Calculated properties

At the r²SCAN+rVV10 with HSE06 band edges level, an aluminum phosphide (110)/lanthanum yttrium oxide (110) heterostructure shows a VBO (AlP relative to LaYO$_{3}$) of 2.05 eV and a CBO (AlP relative to LaYO$_{3}$) of -2.04 eV.

According to r²SCAN+rVV10 with HSE06 band edges, Cmc21 Ca3Ti2O7(100) on I41/a SrWO4(001) has a VBO (Ca$_{3}$Ti$_{2}$O$_{7}$ relative to SrWO$_{4}$) of 1.44 eV and a CBO (Ca$_{3}$Ti$_{2}$O$_{7}$ relative to SrWO$_{4}$) of -0.479 eV.

At the r²SCAN+rVV10 with HSE06 band edges level, an AlInAs$_{2}$(112) [zincblende (110)]/hexagonal molybdenum disulfide (0001) heterostructure shows a VBO (AlInAs$_{2}$ relative to MoS$_{2}$) of 0.279 eV and a CBO (AlInAs$_{2}$ relative to MoS$_{2}$) of 0.231 eV.

At the r²SCAN+rVV10 with HSE06 band edges level, a magnesium(10$\bar{1}$0)/digallium pentatelluride (100) Schottky contact (remark: this method failed a lab check: a barrier's change between two metals on one substrate) shows an n-SBH of 0.695 eV and a p-SBH of 0.800 eV.

At the r²SCAN+rVV10 with HSE06 band edges level, a zirconium tritelluride (001)/RbPrSe$_{2}$(10$\bar{1}$4) Schottky contact (remark: this method failed a lab check: a barrier's change between two metals on one substrate; 4f levels left out) shows an n-SBH of 2.25 eV and a p-SBH of 0.269 eV.

At the r²SCAN with HSE06 band edges level, cadmium deposited on Ga$_{2}$AsP(001) (remark: this method failed a lab check: a barrier's change between two contacts on one III–V crystal; this method failed a lab check: a barrier's change between two nitrides or other such compounds on Si or Ge) shows an n-SBH of 1.43 eV and a p-SBH of 0.377 eV.

According to r²SCAN+rVV10, a lutetium monosulfide (100)/Zr$_{5}$Si$_{3}$(10$\bar{1}$0) stack has an ideal work of separation of 2.38 J/m^2, a shortest film–substrate distance of 2.58 Å and a junction contact potential of -1.24 eV.

According to r²SCAN+rVV10 with HSE06 band edges, a zinc tungstate (010)/copper indium sulfide (101) heterostructure has a VBO (ZnWO$_{4}$ relative to CuInS$_{2}$) of -2.07 eV and a CBO (ZnWO$_{4}$ relative to CuInS$_{2}$) of 1.09 eV.